First-principles data

r2SCAN+rVV10 run on FeGa2Al6 [P-62m] finished: width of the spectral range with hyperbolic behavior = 0.00 eV, CIELAB chroma = 3, CIELAB lightness = 86, color coordinate a* = 0.00, yellowness (b*) = -3, minimum plasma energy over polarizations = 2.80 eV
r2SCAN+rVV10 run on Lu3NiRhIn4 [P-6] finished: magnetic moment = 0.00 Bohr magnetons per atom